DFT results

crystal & symmetry & theory & optical absorption per unit volume of a small spherical particle in water between 400 and 700 nm [μm²/μm³] & optical absorption per unit volume of a small spherical particle in water between 700 and 1350 nm [μm²/μm³] \\
\hline
P1 Pt1 S2 Y4 & P2/m & DFT-r2SCAN & 14 & 16 \\